r2SCAN gives Zr diffusion along the Σ5(310)[001] symmetric tilt GB in bcc Mo (remark: this method missed its lab check; may depend on the cell's width) an energy barrier for Zr interstitial or interstitialcy migration along [001] of 0.92 eV and an energy barrier for Zr interstitial or interstitialcy migration along [1-30] of 2.77 eV.